DFT results

rev-vdW-DF2 predicts that orthorhombic CdSnSTe in Amm2 has a density of 6.059 g/cm³, a mean distance to the nearest neighbour of 2.753 Å, a lattice constant a of 4.205 Å, a lattice constant b of 4.063 Å, a lattice constant c of 12.54 Å and a mean distance from the Cd site to its first shell of neighbours of 2.556 Å.

LDA predicts that cotunnite-type BaH<sub>2</sub> (+2.4% uniaxial deformation along [100]) has a calculated smallest direct gap of 3.065 eV.

vdW-DF-cx predicts that orthorhombic PbF<sub>2</sub> (+2.4% (001) biaxial strain) has a hole mass (harmonic mean over directions) of 1.808 m_e, an energy relative to the unstrained cell of 4.807 meV/atom and a mean in-plane stress, positive in tension of 1.890 GPa.

PBE+D3(BJ) gives rhombohedral TaAsCl in R3m (P = 1 GPa) a calculated band gap of 0.0 eV.